Simulation summary

* (001) PtSr2As2 surface in C2/m: DFT (r2SCAN) work function 2.77 eV
* (211) Pd2LuSi surface in Pnma: DFT (r2SCAN) work function 4.19 eV
* ZrPd6Zn in P4/mmm, (100) surface: DFT (r2SCAN) work function 4.67 eV
* (130) SnZrHf2N surface in Cmcm: DFT (r2SCAN) work function 3.90 eV
* La2InGe2 in P4/mbm, (110) surface: r2SCAN+rVV10 work function 3.29 eV
* Sc3Ni3Zn in Cmcm, (011) surface, no spin: DFT (r2SCAN) work function 3.17 eV
* (310) Ag2Te2S surface in C2/m: r2SCAN+rVV10 work function 5.04 eV
* (112) CuYSb2 surface in P4/nmm: DFT (r2SCAN) work function 4.39 eV
* (191) Cu5Si2 surface in Cmcm: r2SCAN+rVV10 work function 4.68 eV
* (332) PtCoSc4 surface in I422: DFT (r2SCAN) work function 3.44 eV
* (0001) Al3Os surface in P63/mmc: DFT (r2SCAN) work function 4.01 eV
* (101) ZnPd5P surface in P4/mmm: DFT (r2SCAN) work function 4.53 eV